| crystal | symmetry | system | theory | remark | result |
|---|---|---|---|---|---|
| β-gallium sesquioxide | - | Hg substituting for Ga, charge +1, spin 1, on the Ga site with 6 O at a mean 2.00 Å, about Cs symmetry, nucleus: Ga with 6 O at 1.91 to 2.13 Å, 3.19 Å from the atom with the most spin, mean of 2 alike | r²SCAN on HSE06 geometries | the isotropic part lacks core polarization; in a test radical the isotropic part was over 25% off the all-electron value | isotropic hf interaction constant a of ⁶⁹Ga -18.7 MHz; b(⁶⁹Ga) (axial hf term, A∥ = a + 2b) -0.09 MHz |
| wurtzite AlN with 12.5% Mg and 4.17% W on the cation sublattice | - | stress-free, one quasi-random Al40Mg6W2N48 cell, uniform polarization reversal through the layered hexagonal structure | r²SCAN+rVV10 | - | average anion displacement relative to the cations 1.131 angstrom; effective charge of an anion over its travel -3.00 e |
| amorphous oxide with a metal composition of In:Ga:Zn = 3:1:2 | - | Ga atom (neighbours O at 1.82, 1.89, 2.00 and 2.20 Å; H at 1.64 Å; nearest metal In at 3.00 Å; 1.64 Å from the defect) at an O vacancy with one H 2.0 Å away (charge -1; as H on metal; the missing O was bonded to 3 In; the metals nearest to the vacant site are In at 1.7 Å, In at 1.7 Å, In at 2.2 Å, Ga at 3.6 Å and Ga at 3.6 Å) | r2SCAN meta-GGA | such values missed their lab check; a learned potential made the glass; metals trap two of the electrons, and in HSE06 such forms are almost never as stable as charge +1 | ⁷¹Ga quadrupole coupling constant (C_Q) 27.1 MHz; η (EFG) 0.51 |
| CN/HfSi(210) (Si termination, lattice parameters b < c < a) | - | - | rev-vdW-DF2 | - | closest C(ads)–Hf(surf) contact 2.17 angstrom; closest C(ads)–Si(surf) contact 2.20 angstrom; closest N(ads)–Hf(surf) contact 2.18 angstrom; closest N(ads)–Si(surf) contact 2.37 angstrom; d_C–N of the adsorbed species 1.27 angstrom |
| otherwise H-covered (11$\bar{2}$0) surface of 4H-SiC | - | reaction H(g) + SiH2Cl* → SiH2* + HCl(g) (abstraction by a radical) at a surface Si atom, a neighbouring C bears H, 1.07 nm² cell | HSE06-D3(BJ)//r²SCAN+rVV10 | not checked against measurements; the reference surface relaxed to a lower form | binding energy before reaction (negative if bound) -0.01 eV; reaction energy ΔE, separated reactants → separated products 0.07 eV |
| Si–O bond cleavage in Si(OSiH$_3$)$_2$(OH)-OSiH$_3$ (SiO$_2$ cluster model) by HF with H$_3$PO$_4$ in aqueous solution | - | 3 further explicit waters, etchant at 1 mol/L, its parts already together, associative path | ωB97M-V/SMD//B3LYP-D4 | this method missed its lab check | Gibbs free energy at 25 °C of adduct intermediate Int1 referenced to the infinitely separated reactants 41.0 kJ mol⁻¹ |
| OH-terminated α-cristobalite SiO$_2$(101) with 4.9 single Si-OH groups per nm² | - | band of the bend of OH bonded to Hf and Si (one mode per cell) at the reacting site after the step Hf-O-H* + SiMe3(NMe2) → Hf-O-SiMe3* + HNMe2 (earlier: HfCl4 binds at O-H and loses Cl as HCl, then H2O replaces the grafted group's Cl with OH, releasing HCl (three times)), 1.6 nm² cell | DFT (PBEsol) | not checked against measurements; another conformer than in r2SCAN+rVV10; a dipole slope is far from the other methods'; the product may have lower forms | IR intensity per cell with the field normal to the surface 22 km/mol |
| surface-bound Ir(CH$_2$CH)(C$_2$H$_4$)(acac) on Ir(100) | - | acac: acetylacetonate | rev-vdW-DF2 | - | q$_{ads}$ (Bader) -0.64 e; ΔΦ upon adsorption (1 adsorbate per 1.86 nm²) -0.96 eV; wavenumber of the stiffest harmonic adsorbate mode 3115 cm^-1 |
| bare, unpassivated (10$\bar{1}$0) GaN | - | surface Ga atom (bonded to 3 N, and to N of the adsorbate; level with the adsorbate-free surface's top heavy atom; Ga-N 1.91 to 1.96 Å, Ga-adsorbate N 2.03 Å) beside the adsorbed product of the step NH3 → NH2* + H* (NH3 dissociates at a bond to H), coverage 1.01 per nm² | r²SCAN ΔSCF on r²SCAN+rVV10 geometries | its lab check passed, but had no case like this; its calibration, in a metal, may not carry over; the product may have lower forms | Ga 2p3/2 binding energy (referenced to the vacuum level of the adsorbate-free surface, calibrated to one measured line) 1122.35 eV |
| near-interface Si dangling bond (three N neighbours) with an extra F, Si$_3$N$_4$ on polar-face GaN | - | 1.0 Å into the amorphous Si3N4 from interface 2, the N face, (000-1), of GaN against Si3N4 | HISS | one site in one model; the site was built around H, so may be tight; a lower structure may be missing; not checked against measurements | binding energy with respect to atomic F (positive = exothermic binding), q = 0 → 0 6.79 eV; energy cost of removing the bound F as a free atom with the Fermi energy at the valence band edge E$_v$ of GaN 4.86 eV; fluorine binding energy referenced to the isolated atom (Fermi energy at the center of the GaN bandgap, positive if favorable) 5.45 eV; BE w.r.t. free F atom (positive = bound, E$_F$ at GaN CB edge) 6.52 eV |
| the reaction AlH(CH3)2* → AlH(CH3)* + CH3* on Al/Ir-terminated IrAl(110) precovered with 2.9 CH2CHCH2 per nm² | - | 1.02 nm² cell | rev-vdW-DF2 | this method missed its lab check on clean surfaces' barriers; a bond is so stretched that an adsorbate may be little more than its pieces; the barrier may be far too high, as the path may not begin at the reactant's lowest pose | reverse activation barrier from the separately adsorbed products 1.33 eV |
| ferroelectric Pca2_1 Hf$_{0.5}$Zr$_{0.5}$O$_2$(001) film sandwiched between Mo(110) electrodes under short-circuit conditions | - | 8 cation planes thick, ordered alloy, bcc Mo strained to fit the film, abrupt single-domain model, polarization counted from cubic fluorite, with 1/2 N added for each outermost cation at its top interface, polarized toward the top interface | r²SCAN+rVV10 | not checked against measurements | Φ$_n$(top interface) − Φ$_n$(stoichiometric top interface) 0.22 eV |
| alpha-quartz germanium(IV) oxide | - | Mg substituting for Ge, net spin 0 μB at charge 0 and 1 μB at charge -1, in a metastable form at charge -1 | r2SCAN meta-GGA | it has rearranged away from the named sites; such values missed their lab check | structural relaxation energy of the q = 0 state from the atomic positions of the q = -1 state 2.19 eV |
| rhombohedral lanthanum aluminium oxide | R$\bar{3}$c | As substituting for La, with the pure elements as reservoirs | HSE06 hybrid DFT | a hybrid suits this metal reservoir poorly; not checked against measurements | formation energy with the Fermi level at midgap 8.03 eV; thermodynamically stable charge state at E$_F$ = E$_{VBM}$ + E$_g$/2 0.00 e; formation energy (charge +2, Fermi level at VBM) 6.08 eV; formation energy (charge 0, Fermi level at VBM) 8.03 eV; formation energy (charge -1, Fermi level at VBM) 12.10 eV; formation energy (charge -2, Fermi level at VBM) 16.66 eV |
| cubic columbium | Im$\bar{3}$m | Ag impurity | r2SCAN meta-GGA | this method missed its lab check on differences between solutes | equilibrium E$_a$ for diffusion via vacancies, from the ground-state site 3.50 eV |
| orthorhombic silicon carbodiimide nitride | Aea2 | Pd substituting for Si | HSE06 hybrid DFT | - | max. stable charge state q 1 e |
| an O vacancy with added 2 H near the interface of amorphous Al2O3 on β-Ga2O3(-201) | - | 3.1 Å into the amorphous Al2O3 from interface 1 | HISS | one site in one model; shallow levels aren't counted; the passivant doesn't stay bonded at the defect; its depth differs with its charge | favoured charge state q at E$_F$ = E$_{VBM}$ of β-Ga$_2$O$_3$ 4 e; stable charge with the Fermi level at the CBM of β-Ga$_2$O$_3$ 2 e |
| P-3m1 hexagonal La$_2$O$_3$ (10$\bar{1}$0) film, free-standing, 4 cation layers | - | indexed on a 3.9 × 3.9 × 6.1 Å cell, 2×1 cell, with 2 H2O taken up on each face per 48 Å² cell | PBEsol on r²SCAN+rVV10 geometries | not checked against measurements | energy relative to bulk hexagonal (P-3m1) phase and free H$_2$O at 0 K 8.5 meV per cation |
| clean Si(001)-2×1, with its top layer of Ge | - | reaction Al (second layer) + Ge (top layer) → Al (top layer) + Ge (second layer) (direct exchange between the top two layers; the two bonded atoms swap places directly, with no adatom or vacancy to help), 2.36 nm² cell | HSE06-D3(BJ)//r²SCAN+rVV10 | not checked against measurements; the reference surface relaxed to a lower form | reaction energy to the product, at the best site found -0.41 eV |
| Zn-substituted GaP (F-43m, 1.56% Zn occupancy on the Ga site, 3.9×10²⁰ cm⁻³) | - | periodic array of neutral dopants, at the undoped r2SCAN lattice, no spin-orbit coupling | TASK on r²SCAN geometries | not checked against measurements | Fermi velocity relative to that of the undoped band, corrected for supercell zone folding 0.97; Bloch character of the unfolded band at the Fermi energy 94 %; site-projected band weight on Zn (Fermi surface) 2.0 %; projection of the pristine host band onto the atom the dopant replaces, at the Fermi surface 0.4 % |
| interstitial hydrogen within the layer of free-standing single-layer 1T-HfSe$_2$ | - | - | rev-vdW-DF2 | - | equilibrium charge state at midgap -1 e |
| reaction of Si(NH$_2$)$_2$(OH)-NHSiH$_3$ (Si3N4 cluster model) with NH$_2$OH reacting through its O, cleaving the Si-N bond in aqueous solution | - | 3 further explicit waters, etchant at 1 mol/L, associative path | ωB97M-V/SMD//B3LYP-D4 | this method missed its lab check; in ωB97M-V/SMD it lies below a neighboring minimum, so is no barrier from that side | free energy of the H-transfer transition state TS3 relative to the isolated reactants at 25 °C 45.7 kJ mol⁻¹ |
| gaseous ScCp2(SH) | - | name: bis(cyclopentadienyl)(sulfanyl)scandium | G0W0@ωB97X-D3(BJ)//ωB97X-D3(BJ) | not checked against measurements | binding energy of occupied level 1 counted down from the HOMO, degenerate levels counted once 8.6 eV; binding energy of occupied level 2 counted down from the HOMO, degenerate levels counted once 8.6 eV; binding energy of occupied level 3 counted down from the HOMO, degenerate levels counted once 9.2 eV; binding energy of occupied level 4 counted down from the HOMO, degenerate levels counted once 9.2 eV; binding energy of occupied level 5 counted down from the HOMO, degenerate levels counted once 9.4 eV; binding energy of occupied level 6 counted down from the HOMO, degenerate levels counted once 12.4 eV |
| amorphous oxide with a metal composition of In:Ga:Zn = 1:2:1 | - | Ga atom (with a share of the trapped electrons; neighbours O at 1.88, 1.89 and 1.93 Å; nearest metal Zn at 2.51 Å; 1.76 Å from the defect) at an O vacancy (charge 0; the missing O was bonded to 2 In and 1 Ga; nearest metals Zn at 1.5 Å, Ga at 1.8 Å, In at 2.2 Å, In at 2.4 Å and In at 3.7 Å) | HSE06 ΔSCF on r²SCAN geometries | not checked against measurements; a learned potential made the glass | Ga 2p core-level shift (CLS) from the mean Ga binding energy in the pristine film -0.25 eV |
| bare AlN film surface, (10$\bar{1}$0) orientation | - | reaction TiCl4 → TiCl3* + Cl* (dissociative adsorption), 0.93 nm² cell | RPBE//r²SCAN+rVV10 | not checked against measurements; other bonds change too; that state lies past the path's highest saddle | binding energy before reaction (negative if bound) -2.30 eV |
| amorphous oxide with a metal composition of In:Ga:Zn = 2:1:2 | - | Zn atom (neighbours O at 1.94, 1.98, 2.04 and 2.18 Å; nearest metal In at 3.04 Å; 2.11 Å from the defect) at an O vacancy (charge +2; the missing O was bonded to 2 In, 1 Ga and 1 Zn; nearest metals Ga at 1.6 Å, Zn at 2.1 Å, In at 2.6 Å, In at 2.8 Å and Zn at 3.4 Å) | r²SCAN ΔSCF | not checked against measurements; a learned potential made the glass; without the cell's charged background, about 0.2 eV higher per unit of positive charge | Zn 2p core-level shift (CLS) from the mean Zn binding energy in the pristine film 0.40 eV |
| a single Ta adatom at a close-packed step of Rh(100) | - | - | r²SCAN+rVV10 | this method missed its lab check on barriers; the program warned about an electronic state; the slab's magnetism may be an artefact | diffusion barrier for hops on the terrace above the step 1.415 eV; ledge diffusion barrier, hopping at the foot of the step 0.905 eV; interlayer hopping barrier E$_a$, upper step edge → lower terrace 2.111 eV; ΔE$_{ES}$ for the hopping mechanism, E$_{TS}$(descent) − E$_{TS}$(terrace) 1.051 eV; E$_a$ for step descent by exchange (initial state at the upper step edge) 0.675 eV; Ehrlich–Schwoebel barrier for exchange (step-descent saddle energy minus terrace saddle energy) -0.385 eV |
| magnesium monoxide | - | B substituting for Mg complexed with N substituting for O, charge 0, Cs symmetry, local vibrational mode: the 2nd highest of 4 | HSE06 at r²SCAN's lattice | its lab check passed, but had no case like this | harmonic wavenumber 983 cm^-1 |
| tetragonal tungsten silicide | I4/mmm | C11b structure, in tension along [111], other stresses relaxed | r2SCAN meta-GGA | past the first instability in r2SCAN | lowest phonon frequency at 12.5% tensile strain (small-supercell wavevectors, translational modes excluded, negative if imaginary) -1.46 THz; lowest phonon frequency at 15% tensile strain (small-supercell wavevectors, translational modes excluded, negative if imaginary) -2.23 THz |
| ordered Hf$_{0.5}$Zr$_{0.5}$O$_2$ | P$\bar{1}$ | W substituting for Hf, an ordered alloy | DD-RSH-CAM | - | W–O nearest-neighbour bond length for charge -3 2.05 angstrom; tungsten displacement from the lattice site in the -3 charge state 0.60 angstrom; W–O nearest-neighbour bond length for charge -4 2.07 angstrom; tungsten displacement from the lattice site in the -4 charge state 0.67 angstrom |
| ferroelectric orthorhombic hafnium(IV) oxide | - | Ta substituting for Hf, charge 0, spin 1/2, about C1 symmetry, nucleus: O with 1 Ta at 2.13 Å and 3 Hf at 2.13 to 2.23 Å, 2.13 Å from the atom with the most spin | DD-PBE0 on HSE06 geometries | the electron may be partly the host's own | Fermi contact hyperfine coupling a$_{iso}$ of ¹⁷O 0.93 MHz; uniaxial hyperfine constant b of the oxygen-17 nucleus (A∥ = a + 2b) -4.53 MHz; C$_Q$(¹⁷O) -1.88 MHz; integrated spin magnetization in the atom's Voronoi volume 0.041 electrons |
| clean Si(100)-p(2×2) buckled-dimer surface after addition of 1.7 HBr per nm² | - | recoil ejection of SiBr from the surface, kick along the outward normal to the group SiBr as a whole, which has 3 Si-Si bonds to the surface and whose Si lies 2.08 Å below the highest atom, 1.18 nm² cell at 0 K, one trajectory after a recoil of 18.89 eV | r²SCAN molecular dynamics | - | upward displacement of the SiBr after 9.06 fs 0.52 angstrom; upward displacement of the SiBr after 18.48 fs 1.04 angstrom; upward displacement of the SiBr after 28.14 fs 1.53 angstrom; upward displacement of the SiBr after 38.13 fs 2.02 angstrom; upward displacement of the SiBr after 50.23 fs 2.57 angstrom; upward displacement of the SiBr after 61.07 fs 3.05 angstrom |